Calculations on an O atom (bonded to 2 Ga and 1 Zn; 2.57 Å from the defect) at an O vacancy holding two H (charge +2; as one H on metal and a hydroxyl; the missing O was bonded to 3 Ga; nearest metals Ga at 1.8 Å, Ga at 1.9 Å, Ga at 2.2 Å, Ga at 3.4 Å and Ga at 3.7 Å) in amorphous Ga-Zn-O with Ga:Zn = 5:1 with r2SCAN (remark: not checked against measurements; a learned potential made the glass; without the cell's charged background, about 0.2 eV higher per unit of positive charge; with the core hole its sign may differ) yield an O 1s binding energy shift in the initial-state approximation, relative to the O mean in the pristine film of -0.69 eV and an initial-state O 1s core-level shift (CLS) from the same atom's binding energy in the pristine structure of 0.55 eV.